DFT results

compound; space group; functional; SOC-induced valence-band spin splitting [meV]; spin splitting of the conduction band [meV]
RaSi₄O₉; P-6c2, hexagonal; r²SCAN with spin–orbit coupling; 3; 0.00